formula & case & functional & remark & initial-state O 1s binding-energy shift (relative to its element's mean in the defect-free film) [eV] & initial-state O 1s binding-energy shift (relative to the same atom without the defect) [eV] \\
\hline
low-density amorphous InGaZnO4 (5.53 g/cm³) & O atom (bonded to 2 In and 1 Ga; to 3 In and 1 Zn without the defect; 2.13 Å from the defect) at an O vacancy (charge +2; the missing O was bonded to 3 In and 1 Ga; nearest metals In at 1.7 Å, Ga at 2.5 Å, In at 2.5 Å, In at 2.6 Å and Zn at 3.0 Å) & r2SCAN meta-GGA & not checked against measurements; a learned potential made the glass; includes a lasting rearrangement of the glass; without the cell's charged background, about 0.2 eV higher per unit of positive charge; with the core hole its sign may differ & -0.01 & 0.33 \\
amorphous indium gallium zinc oxide with an atomic ratio of In:Ga:Zn = 1:1:2 & O atom (bonded to 2 Ga and 1 Zn; 2.85 Å from the defect) at interstitial H (charge -1; as a hydroxyl; nearest metals Zn at 2.5 Å, Zn at 2.5 Å, Zn at 2.6 Å, Ga at 2.7 Å and In at 2.8 Å) & r2SCAN meta-GGA & not checked against measurements; a learned potential made the glass; metals trap two of the electrons, and in HSE06 such forms are almost never as stable as charge +1; includes a lasting rearrangement of the glass; without the cell's charged background, about 0.2 eV higher per unit of positive charge; with the core hole its sign may differ & -0.11 & -0.29 \\
amorphous indium gallium zinc oxide with an atomic ratio of In:Ga:Zn = 2:1:1 & O atom (bonded to 1 In, 1 Ga and 1 Zn; 3.54 Å from the defect) at an O vacancy (charge 0; the missing O was bonded to 3 In and 1 Zn; nearest metals Zn at 1.7 Å, In at 1.8 Å, In at 2.2 Å, In at 2.6 Å and Zn at 3.5 Å) & r2SCAN meta-GGA & not checked against measurements; a learned potential made the glass; with the core hole its sign may differ & 0.15 & 0.10 \\
Ga2O3 in the amorphous state & O atom (bonded to 3 Ga; 3.03 Å from the defect) at an O vacancy holding one H (charge +1; as H on metal; the missing O was bonded to 3 Ga; nearest metals Ga at 1.8 Å, Ga at 2.0 Å, Ga at 2.3 Å, Ga at 3.1 Å and Ga at 3.2 Å) & r2SCAN meta-GGA & not checked against measurements; a learned potential made the glass; without the cell's charged background, about 0.2 eV higher per unit of positive charge; with the core hole its sign may differ & 0.15 & 0.17 \\
amorphous indium gallium oxide with an atomic In:Ga ratio of 3:1 & O atom (bonded to 3 In and 1 Ga; 2.81 Å from the defect) at an O vacancy holding one H (charge +1; as H on metal; the missing O was bonded to 3 In and 1 Ga; nearest metals Ga at 1.8 Å, In at 2.3 Å, In at 2.4 Å, In at 2.8 Å and In at 3.7 Å) & r2SCAN meta-GGA & not checked against measurements; a learned potential made the glass; without the cell's charged background, about 0.2 eV higher per unit of positive charge; with the core hole its sign may differ & 0.40 & 0.11 \\
amorphous indium gallium zinc oxide with an atomic ratio of In:Ga:Zn = 1:1:4 & O atom (bonded to 1 Ga and 2 Zn; 2.65 Å from the defect) at interstitial H (charge -1; as a hydroxyl; nearest metals Zn at 2.4 Å, Zn at 2.5 Å, Ga at 2.5 Å, Ga at 2.8 Å and In at 3.2 Å) & r2SCAN meta-GGA & not checked against measurements; a learned potential made the glass; it may ionize in a larger cell; metals trap two of the electrons, and in HSE06 such forms are almost never as stable as charge +1; includes a lasting rearrangement of the glass; without the cell's charged background, about 0.2 eV higher per unit of positive charge; with the core hole its sign may differ & -0.54 & -0.19 \\
amorphous In-Ga-Zn oxide (In:Ga:Zn = 3:1:2) & O atom (bonded to 4 In and 1 Zn; to 3 In and 1 Zn without the defect; 3.89 Å from the defect) at an O vacancy holding one H (charge +1; as H on metal; the missing O was bonded to 3 In and 1 Ga; nearest metals In at 2.0 Å, In at 2.2 Å, In at 2.3 Å, Ga at 2.8 Å and Zn at 3.2 Å) & r2SCAN meta-GGA & not checked against measurements; a learned potential made the glass; without the cell's charged background, about 0.2 eV higher per unit of positive charge; with the core hole its sign may differ & -0.13 & 0.01 \\
amorphous indium gallium zinc oxide with an atomic ratio of In:Ga:Zn = 4:1:1 & O atom (bonded to 1 In, 1 Ga and 2 Zn; 3.09 Å from the defect) at interstitial H (charge +1; as a hydroxyl; nearest metals Zn at 2.3 Å, In at 2.6 Å, Ga at 2.7 Å, In at 2.7 Å and In at 2.9 Å) & r2SCAN meta-GGA & not checked against measurements; a learned potential made the glass; includes a lasting rearrangement of the glass; without the cell's charged background, about 0.2 eV higher per unit of positive charge; with the core hole its sign may differ & 0.38 & 0.42 \\
amorphous indium gallium zinc oxide with an atomic ratio of In:Ga:Zn = 5:1:3 & O atom (bonded to 2 In, 1 Ga and 1 Zn; 3.60 Å from the defect) at an O vacancy (charge 0; the missing O was bonded to 3 In and 1 Zn; nearest metals In at 1.7 Å, In at 1.8 Å, In at 2.7 Å, Zn at 2.7 Å and In at 3.6 Å) & r2SCAN meta-GGA & not checked against measurements; a learned potential made the glass; with the core hole its sign may differ & 0.27 & -0.13 \\
amorphous indium gallium zinc oxide with an atomic ratio of In:Ga:Zn = 1:2:1 & O atom (bonded to 2 Ga and 1 Zn; 2.94 Å from the defect) at an O vacancy (charge 0; the missing O was bonded to 3 Ga; nearest metals Ga at 1.5 Å, Ga at 1.7 Å, Ga at 2.6 Å, Ga at 3.4 Å and Zn at 3.4 Å) & r2SCAN meta-GGA & not checked against measurements; a learned potential made the glass; with the core hole its sign may differ & 0.28 & -0.21 \\
amorphous indium gallium zinc oxide with an atomic ratio of In:Ga:Zn = 3:1:1 & O atom (bonded to 3 In; to 3 In and 1 Zn without the defect; 2.49 Å from the defect) at an O vacancy (charge +2; the missing O was bonded to 2 In and 1 Ga; nearest metals Ga at 1.9 Å, In at 2.2 Å, In at 2.2 Å, In at 3.4 Å and In at 3.8 Å) & r2SCAN meta-GGA & not checked against measurements; a learned potential made the glass; includes a lasting rearrangement of the glass; without the cell's charged background, about 0.2 eV higher per unit of positive charge; with the core hole its sign may differ & -0.29 & 0.13 \\